First-principles data

Formula; System; Method; Remark; Result
amorphous InGaZnO4 with a low mass density of 5.53 g cm⁻³; "In atom (bonded to 5 O; 3.66 Å from the defect) at an O vacancy holding one H (charge +1; as H on metal; the missing O was bonded to 3 Ga and 1 Zn; nearest metals Ga at 2.1 Å, Zn at 2.2 Å, Ga at 2.4 Å, Ga at 2.5 Å and Ga at 3.1 Å)"; LAK on r2SCAN geometries; "such values missed their lab check, which had only other elements; a learned potential made the glass; the structure isn't a minimum in HSE06"; ¹¹⁵In C_Q 324 MHz
pristine (010) facet of Pnma NiSi (smallest lattice constant b); "Cl atom (in Cl3Ti; bonded to Ti, and to Si of the surface; one of 2 alike) of reacted TiCl4 (split into Cl3Ti (on Ni and Si) and Cl (on Si)), coverage 0.89 per nm²"; r2SCAN ΔSCF on r2SCAN+rVV10 geometries; "not checked against measurements; the thin slab distorts; the surface is metastable, as it has a lower form; other products may be lower"; "Cl 2p3/2 binding energy shift relative to Cl bonded to Ti in gas-phase TiCl4 (work function of the adsorbate-free surface added) -2.39 eV; initial-state Cl 2p3/2 chemical shift referenced to Ti-bonded Cl in the free TiCl4 molecule, after adding the surface's pre-adsorption work function 0.00 eV; final-state effect on the Cl 2p3/2 core-electron binding energy shift from Cl bonded to Ti in gaseous TiCl4, with energy scales aligned by adding the adsorbate-free surface's work function -2.39 eV"
hydroxylated α-cristobalite SiO2(101) (4.9 OH/nm², single silanols); etch step (*O)3Si(OH) + H3PO4(g) → (*O)2Si(OH)(OPO(OH)2) + *OH (H3PO4 breaking the Si-O back bond), 1.63 nm² cell; transition-state theory on rev-vdW-DF2//r2SCAN+rVV10; r2SCAN+rVV10 missed its lab check on barriers; "log10 of the reaction rate per free site in s⁻¹ from the gas phase at 1 Torr and 250 °C -2.2; log10 of the reaction rate per free site in s⁻¹ from the gas phase at 1 Torr and 600 °C -1.5; log10 of the rate constant in s⁻¹ for passage from the adsorbed state through the TS at 25 °C -10.2; log10 of the rate constant in s⁻¹ for passage from the adsorbed state through the TS at 250 °C -0.6; log10 of the rate constant in s⁻¹ for passage from the adsorbed state through the TS at 600 °C 4.5"
reactant complex of the gas-phase ligand exchange MoH2Cp2 + BCl3 → MoHCp2Cl + BHCl2; singlet; ωB97M-V//ωB97X-D3(BJ); not checked against measurements; relative enthalpy ΔH at 298 K (isolated reactants taken as zero) -44.4 kJ/mol